Relaxed structures from a DFT study of interstitial H near the interface of Al2O3 on cation-terminated In0.5Ga0.5As(001)

They can include metastable forms and reference structures, such as a clean host or a free molecule. Learned potentials proposed many of the starting structures, and made any amorphous part.

A periodic cell (Al116As96Ga56H5In56O196, net moment 1 μB), relaxed in HSE06:
525
Lattice="11.849 11.7451 0 -11.849 11.7451 0 0.4268 0.5867 31.418" pbc="T T T"
In -5.33 5.632 0.038
In -5.335 17.399 0.02
Ga -2.761 3.134 0.087
O -3.991 10.576 0.141
O 7.877 10.595 0.123
In 0.51 11.839 0.091
In -11.354 11.857 0.085
Ga -2.77 14.873 0.072
Ga 2.675 3.323 0.239
Ga 2.676 15.047 0.236
In -0.417 6.605 0.279
In -0.436 18.368 0.275
In -5.711 11.799 0.47
In 6.145 11.802 0.457
Ga 2.943 9.161 0.846
Ga -2.883 9.262 0.844
Ga 8.971 9.278 0.84
Ga -8.931 9.169 0.86
As 4.407 4.751 1.516
As 4.403 16.481 1.521
As -1.584 16.453 1.644
As -1.58 4.708 1.657
As -4.191 13.546 1.656
As 7.66 13.546 1.66
As -4.305 7.449 1.762
As 1.567 7.465 1.82
As -10.142 13.417 1.828
As 1.711 13.407 1.833
As -4.301 19.206 1.752
As 1.553 19.208 1.825
As -1.291 10.764 1.872
As 10.559 10.772 1.88
As -7.411 10.624 2.02
As 4.451 10.623 2.012
In 0.065 3.218 3.113
In -5.902 15.016 3.067
In 0.065 14.964 3.098
In 5.947 15.009 3.076
Ga 3.125 6.085 3.193
Ga -2.807 12.105 3.219
Ga 9.04 12.106 3.231
Ga -2.937 17.815 3.245
Ga 3.122 17.825 3.19
Ga -2.937 6.067 3.255
In -5.832 8.957 3.28
In 6.026 8.961 3.283
In 0.105 9.112 3.301
In 0.099 20.859 3.309
Ga -8.823 12.095 3.404
Ga 3.034 12.087 3.404
As 1.711 4.626 4.625
As -4.188 10.527 4.613
As 7.66 10.529 4.628
As 1.708 16.365 4.62
As -1.51 1.838 4.712
As -4.302 4.615 4.693
As -7.488 7.589 4.729
As -1.517 7.573 4.669
As 4.366 7.594 4.73
As 4.492 13.543 4.717
As -7.359 13.552 4.71
As -1.509 13.584 4.698
As -4.303 16.366 4.685
As -1.524 19.318 4.673
As -10.146 10.539 4.788
As 1.708 10.534 4.786
In 0.128 6.123 6.103
Ga -2.861 9.07 6.128
Ga 8.987 9.069 6.141
In -5.782 11.989 6.106
In 6.065 11.988 6.125
In 0.068 12.055 6.141
In 0.126 17.863 6.097
In 0.068 0.308 6.155
Ga -2.897 3.221 6.193
Ga 3.067 3.219 6.16
In -5.843 6.13 6.159
In 6.009 6.134 6.157
Ga -8.796 9.077 6.229
Ga 3.057 9.077 6.232
Ga -2.895 14.967 6.178
Ga 3.063 14.958 6.158
As 1.7 1.747 7.621
As -1.486 4.69 7.609
As 4.422 4.676 7.633
As -4.234 7.616 7.604
As 1.678 7.588 7.636
As 7.611 7.615 7.614
As -1.508 10.548 7.594
As 10.343 10.545 7.61
As -7.388 10.561 7.617
As 4.455 10.558 7.632
As -4.23 13.458 7.621
As 1.695 13.487 7.617
As 7.617 13.458 7.642
As -1.486 16.429 7.601
As 4.417 16.416 7.631
As 1.675 19.327 7.63
In 0.095 3.209 9.087
Ga 3.064 6.138 9.092
Ga -2.848 6.157 9.071
In -5.823 9.075 9.087
In 0.071 9.077 9.069
In 6.024 9.076 9.104
Ga -8.769 12.023 9.076
Ga -2.86 11.997 9.085
Ga 3.064 12.02 9.085
Ga 8.993 11.997 9.103
In -5.818 14.944 9.076
In 0.09 14.947 9.084
In 6.015 14.943 9.09
Ga -2.844 17.895 9.066
Ga 3.056 17.874 9.088
In 0.072 20.807 9.077
As -4.218 4.688 10.528
As -10.152 10.532 10.504
As 1.667 10.547 10.525
As -4.202 16.419 10.525
As 1.676 16.433 10.548
As 4.45 19.317 10.541
As 1.684 4.696 10.552
As -1.486 7.599 10.567
As 4.441 7.578 10.56
As -4.226 10.533 10.553
As 7.63 10.526 10.57
As -7.407 13.494 10.556
As -1.489 13.458 10.551
As 4.422 13.485 10.562
As 10.366 13.471 10.56
As -1.492 19.33 10.573
Ga 3.045 20.781 11.943
Ga -2.851 3.231 11.996
Ga 3.071 3.245 11.989
In -5.793 6.132 12.046
In 6.089 6.141 12.03
Ga -2.884 9.043 12.014
Ga 8.976 9.034 12.035
Ga 3.021 9.05 11.954
In 0.093 11.993 12.046
In 6.066 12.045 12.013
In 11.978 11.988 12.005
In -5.773 12.051 12.014
Ga -2.837 14.959 11.999
Ga 3.037 14.968 11.996
In 0.124 6.155 12.066
In 0.11 17.877 12.069
As -7.418 10.504 13.34
As 4.412 10.507 13.338
As 1.703 1.785 13.426
As 10.37 10.497 13.446
As -1.477 4.665 13.507
As 4.47 4.683 13.475
As -4.195 7.58 13.547
As 1.701 7.647 13.548
As -1.541 10.498 13.476
As -4.196 13.546 13.491
As 1.642 13.554 13.466
As 7.641 13.555 13.476
As -1.456 16.359 13.525
As 4.442 16.389 13.472
As 1.717 19.371 13.509
As -4.193 19.315 13.569
Ga -8.734 12.011 14.742
Ga 3.085 12.023 14.724
Ga 9.014 12.011 14.847
Ga 3.161 6.185 14.944
In -5.846 9.127 14.877
In 5.981 9.132 14.882
Ga -2.833 12.044 14.923
Ga 3.077 17.842 14.923
In 0.105 3.183 14.977
Ga -2.845 6.061 15.039
In -0.063 8.981 15.007
In 5.968 14.911 15.008
In -5.829 14.968 14.993
Ga -2.787 17.797 15.027
In 0.03 20.752 14.979
In 0.075 14.923 15.116
As 1.563 10.701 16.145
As -10.219 10.718 16.2
As 7.452 10.773 16.244
As 1.868 4.617 16.331
As -4.384 10.745 16.311
As -7.28 13.218 16.312
As 4.509 13.184 16.323
As 10.391 13.385 16.42
As 4.511 19.305 16.369
As 4.505 7.661 16.508
As -1.43 13.278 16.549
As -4.16 16.304 16.526
As 7.644 16.297 16.502
As 1.787 16.416 16.474
As -1.472 7.427 16.643
As -1.361 19.172 16.569
Ga 8.869 9.146 17.269
Ga 2.919 20.808 17.394
Ga -3.092 9.102 17.535
Ga 2.7 9.072 17.492
Ga -8.707 14.648 17.614
Ga 3.069 14.598 17.636
In -5.429 6.439 17.793
In -5.324 18.246 17.815
In 0.449 0.599 17.922
In 0.521 6.021 18.027
Ga -2.947 14.545 18.012
Ga 8.998 14.692 17.995
In 0.519 12.111 18.102
O 1.446 7.865 18.19
O 1.544 19.775 18.178
In -5.734 12.136 18.282
In 0.562 17.928 18.271
O -4.468 8.147 18.422
O 7.756 8.074 18.444
In 6.101 12.164 18.367
O 1.638 2.219 18.547
O 1.603 13.848 18.602
H -1.988 3.931 18.852
O 9.137 10.167 18.883
O -4.001 13.246 18.947
O 8.043 13.405 18.925
O -7.477 15.103 18.942
O 4.318 15.041 18.962
H -2.215 15.45 19.045
O -8.957 10.021 19.085
O 2.339 10.079 19.105
O -3.144 10.177 19.147
H 5.026 9.001 19.374
O 3.442 6.066 19.527
O 3.37 17.745 19.525
O -7.487 12.475 19.593
Al 1.466 20.762 19.611
O 0.715 4.729 19.72
Al 1.108 8.699 19.701
O 5.123 9.879 19.741
O -6.104 10.278 19.686
O 4.146 12.399 19.679
Al 4.625 4.862 19.782
Al -4.639 9.298 19.775
O -0.539 9.325 19.829
O 0.726 16.368 19.754
Al 4.575 16.552 19.789
O -5.722 17.584 19.783
O 6.058 17.564 19.781
Al 8.189 8.966 19.885
O 11.764 11.873 19.868
Al 1.175 3.047 20.034
O -0.215 11.759 19.997
O -0.172 21.175 20.017
Al 10.386 10.717 20.05
Al 3.638 10.777 20.13
Al 1.152 14.701 20.079
Al -1.717 10.689 20.151
Al -7.773 10.822 20.153
O -0.062 18.696 20.449
O 0.102 7.166 20.587
Al -7.446 14.02 20.573
Al 4.346 13.954 20.591
Al 8.083 13.255 20.704
O -0.339 2.559 20.806
Al -3.831 13.238 20.771
O 6.294 13.925 20.87
O -5.558 13.967 20.919
O -0.376 14.265 20.853
Al 3.167 6.854 21.01
O 2.354 8.367 20.963
Al 3.118 18.536 21.009
O 2.314 20.059 20.978
O 2.617 2.989 21.06
O 9.652 12.175 21.066
O -2.275 12.276 21.137
O 2.598 14.688 21.11
O -2.367 21.09 21.129
Al 0.513 5.624 21.215
O 7.333 8.097 21.194
O -4.671 8.213 21.214
Al 0.46 17.252 21.237
Al -5.647 6.698 21.349
Al 6.24 6.69 21.36
Al -0.916 8.431 21.404
O -7.063 15.796 21.375
O 4.777 15.754 21.38
Al -0.745 20.058 21.361
O -2.333 9.652 21.503
O -3.276 14.863 21.522
O 8.625 14.852 21.484
Al -0.423 12.6 21.649
Al 11.494 12.634 21.591
O -8.638 10.635 21.799
O 3.042 10.697 21.844
Al -1.502 3.339 21.93
O -4.499 11.935 21.935
O 7.431 11.971 21.908
Al -5.111 15.44 21.935
Al 6.71 15.428 21.875
O 2.171 5.69 21.975
O 4.613 6.944 22.004
Al -1.55 15.045 21.965
O 2.122 17.406 21.993
O 4.567 18.661 21.997
O -0.846 4.982 22.182
O -7.531 12.963 22.167
O 4.336 12.974 22.223
O -0.891 16.677 22.239
O 6.961 17.176 22.334
Al 3.099 4.118 22.42
O -10.561 12.704 22.384
O 1.233 12.725 22.423
O -4.892 17.186 22.391
O -1.993 7.427 22.466
Al -3.41 8.584 22.537
O 0.321 9.115 22.527
Al 2.136 9.274 22.49
Al 3.076 15.83 22.453
O -1.866 19.178 22.532
Al -3.317 20.231 22.543
Al 2.196 21 22.486
Al -5.852 12.846 22.62
Al 6.034 12.841 22.578
O 0.376 20.757 22.588
Al -2.859 11.464 22.81
Al 9.031 11.544 22.79
Al -8.95 12.121 22.823
Al 2.867 12.186 22.834
O 10.92 11.397 22.929
O -0.979 11.468 23.058
O -0.802 2.35 23.237
O -0.852 14.112 23.297
O 6.581 14.442 23.326
O -5.316 14.442 23.376
Al -1.537 6.065 23.47
Al -1.54 17.777 23.53
O 1.639 3.775 23.603
O 2.898 8.114 23.631
O 8.652 9.951 23.586
O 1.609 15.516 23.626
O 4.184 4.773 23.699
O -3.328 9.968 23.727
O 4.168 16.51 23.7
O 2.917 19.859 23.652
Al 1.076 2.09 23.785
Al 3.848 6.585 23.806
Al 1.014 13.845 23.815
Al 3.815 18.309 23.813
Al 0 21.981 23.824
O -4.261 7.679 23.862
O 7.642 7.701 23.876
Al -0.03 10.261 23.856
O 8.913 12.916 23.948
Al -4.509 5.962 24.012
O -3 12.888 23.965
O 1.774 10.319 24.127
Al -4.588 17.752 24.082
O 1.831 22.093 24.07
O -2.848 5.174 24.216
O -2.889 16.958 24.282
O -0.075 6.389 24.433
O -5.677 12.208 24.392
O 6.248 12.208 24.355
O -9.026 13.04 24.364
O 2.791 13.072 24.383
O -0.071 18.108 24.47
Al -4.497 13.509 24.604
Al 7.391 13.532 24.565
Al 1.214 5.137 24.719
O 5.332 6.843 24.72
Al 1.202 16.861 24.754
O 5.258 18.541 24.782
Al -1.547 13.431 24.929
Al 10.346 13.474 24.922
Al -3.676 8.931 25.137
Al 2.416 8.971 25.104
Al 8.232 8.981 25.092
Al 2.427 20.736 25.109
O 0.269 1.469 25.222
O 2.658 5.966 25.246
Al -6.8 16.378 25.243
O 6.83 16.547 25.232
O -0.797 21.34 25.245
O -0.823 9.561 25.259
O 0.235 13.215 25.257
O -5.047 16.529 25.264
Al 5.057 16.468 25.254
O 2.648 17.689 25.27
O -5.492 9.544 25.43
O 6.405 9.581 25.382
O -2.367 7.564 25.563
O -2.333 19.35 25.564
Al -3.285 4.161 25.715
Al -0.432 7.784 25.719
Al -3.306 15.896 25.737
Al -0.423 19.535 25.719
O -1.574 3.394 25.794
Al 6.117 11.264 25.849
O -1.607 15.116 25.825
Al -6.446 8.154 25.924
Al 5.437 8.194 25.879
Al -5.751 11.232 25.878
Al -8.133 13.212 25.891
Al 3.711 13.253 25.888
O 7.883 14.275 26.025
O -7.215 14.777 25.977
O 4.637 14.822 25.97
O -3.997 14.266 26.054
O 1.265 8.312 26.23
O 3.758 8.762 26.207
O 1.263 20.077 26.22
O 3.74 20.517 26.236
O 1.059 4.332 26.301
O -2.094 12.253 26.311
O 9.787 12.28 26.287
O 1.049 16.056 26.332
O 4.615 11.855 26.523
O -7.251 11.822 26.563
O -3.243 9.697 26.718
O 8.628 9.744 26.679
Al -1.556 10.515 26.714
Al 10.323 10.541 26.705
Al 0.764 1.073 26.834
Al 0.762 12.802 26.847
O 4.544 5.373 26.89
O 4.542 17.13 26.933
Al 2.641 5.124 27.012
Al 2.635 16.862 27.034
Al -0.394 3.694 27.099
O -0.695 6.575 27.06
Al -2.459 6.666 27.072
O -5.263 7.478 27.109
O 6.592 7.499 27.075
O 0.262 11.187 27.07
O -9.434 13.248 27.126
O 2.414 13.246 27.132
Al -0.411 15.409 27.114
O -0.694 18.325 27.062
Al -2.456 18.416 27.054
O 0.277 22.947 27.068
O -4.882 12.062 27.229
O 6.981 12.079 27.21
O -3.124 5.064 27.256
O -3.141 16.824 27.266
Al -3.381 13.056 27.399
Al 8.488 13.06 27.373
Al 2.632 8.103 27.595
Al 2.619 19.853 27.61
Al -6.989 15.433 27.743
Al 4.865 15.433 27.739
O -0.271 2.091 27.868
O -0.275 13.813 27.895
O 1.947 6.465 27.985
Al 7.656 8.871 28.018
O 1.933 18.213 27.992
Al 5.611 6.359 28.116
Al -4.201 8.843 28.059
O 3.112 3.829 28.205
O -1.002 9.457 28.215
O 3.116 15.567 28.22
Al 5.606 18.093 28.153
O -0.998 21.224 28.208
Al 5.445 12.14 28.349
O 4.191 7.575 28.404
O 6.081 9.729 28.425
Al -6.415 12.143 28.369
O 4.18 19.324 28.423
Al 0.289 6.224 28.45
O -2.968 7.47 28.49
O -5.76 9.709 28.477
O -6.925 13.866 28.482
O 4.929 13.861 28.468
O -3.149 14.447 28.535
O 8.752 14.444 28.52
O -5.602 16.398 28.488
O 6.266 16.382 28.49
Al 0.274 17.957 28.456
O -2.967 19.246 28.454
Al 0.401 10.402 28.607
Al 0.398 22.173 28.615
O -0.069 4.513 28.691
O 1.999 9.535 28.68
Al -3.866 16.003 28.73
Al 8.003 15.992 28.727
O -0.086 16.246 28.703
O 1.987 21.289 28.69
O 9.272 12.096 28.836
Al -8.754 13.719 28.761
Al 3.101 13.712 28.761
O -2.59 12.097 28.869
O 3.745 11.913 29.134
O -8.117 11.923 29.153
Al 10.635 13.138 29.24
Al -1.196 13.094 29.264
Al -6.64 8.572 29.448
Al 5.225 8.583 29.414
Al -1.839 20.244 29.448
Al -1.834 8.484 29.467
O -3.373 9.527 29.518
O 8.466 9.542 29.492
O 6.207 7.136 29.742
O -0.374 7.204 29.684
O -0.04 11.737 29.738
O -0.394 18.949 29.68
O -0.051 23.519 29.728
O -5.665 7.117 29.775
Al -8.799 10.492 29.766
Al 3.061 10.486 29.753
Al -3.768 11.176 29.794
Al 8.096 11.193 29.779
O -5.322 12.046 29.847
O 6.538 12.053 29.832
O 1.731 2.142 29.918
O 1.733 13.868 29.921
Al 0.654 3.547 30.027
Al 0.65 15.272 30.028
O -3.533 4.761 30.447
O -3.542 16.519 30.448
O -0.95 2.688 30.555
O -7.658 9.393 30.592
O 4.212 9.391 30.573
O -0.952 14.411 30.561
H -7.709 15.007 30.681
H 4.148 14.984 30.686
O 1.5 4.654 31.078
O 1.503 16.375 31.077
O -1.395 8.788 31.193
O -9.69 10.788 31.249
O 2.181 10.78 31.242
O -1.4 20.556 31.174
